D023 MnPd3 (I4/mmm) (-3% biaxial strain in the (001) plane) was studied in r²SCAN, where its lattice parameter along the a axis equals 3.800 angstrom, its unit-cell edge length c equals 16.25 angstrom, its volumetric mass density equals 10.59 g/cc, its mean nearest-neighbour distance equals 2.687 angstrom, its shortest Mn–neighbor distance in the first coordination shell equals 2.687 angstrom and its distance from Mn to its farthest first-shell neighbor equals 2.800 angstrom. Measurements on unstrained MnPd3 (long-period Cu3Au-type superlattice, I4/mmm) find a = 3.87 Å (powder, neutron diffraction).
Within GGA-PBEsol, Ti2Rh4Ni2B (I4/mmm) is found to have a lattice parameter along the a axis of 5.515 angstrom, a unit-cell edge length c of 7.361 angstrom, a volumetric mass density of 9.427 g/cc and a mean nearest-neighbour distance of 2.130 angstrom.